Within RPBE on rescaled r2SCAN geometries, the Cu-O pair (Cu on Ru's site and interstitial O) in Ru in P63/mmc (96-site supercell, 1.86 Å apart, sharing no host neighbours, O beside 3 Ru) (remark: not checked against measurements; the interaction reaches far, so further shells and periodic images may matter) is found to have a binding energy E<sub>b</sub> (positive values indicate an attractive interaction) of 0.162 eV.
Within r2SCAN meta-GGA, the Ru_Mo + O_i defect complex in Mo in No. 229 (108-site cell, 1.96 Å separation, no common host neighbours, O with 4 Mo neighbours) (remark: not checked against measurements; the interaction reaches far, so further shells and periodic images may matter) is found to have a binding energy E<sub>b</sub> (positive values indicate an attractive interaction) of 0.156 eV.